Simulation summary

fluorinated monoclinic HfO2(-111), with 18.3 F per nm², one impact of a neutral 25 eV Ne atom, incident along the normal, on a line that passes 1.14 Å from F 1.0 Å above the top and 1.30 Å from Hf 0.5 Å below the top, slab at 0 K
functional: r²SCAN molecular dynamics
remark: one trajectory, not a mean
largest recoil energy imparted to any one fluorine atom of the target: 5.14 eV